{"compound": "Sc2In2AlN5", "space_group": "R-3m, no. 166", "method": "DFT-LDA", "hole effective mass (harmonic mean over directions) [m_e]": 0.645}
{"compound": "Sc3AlO", "space_group": "Pmmm, no. 47", "method": "MACE-MPA-0 (machine-learned potential)", "ΔHf [eV/atom]": -1.41}
{"compound": "Mg2Pb2SnS5", "space_group": "R3m, no. 160", "system": "+1.2% uniaxial strain parallel to [0001]", "method": "r²SCAN", "volume [A^3/atom]": 22.7}
{"compound": "ilmenite-type calcium stannate", "method": "r2SCAN+rVV10", "calculated Eg (direct) [eV]": 4.109}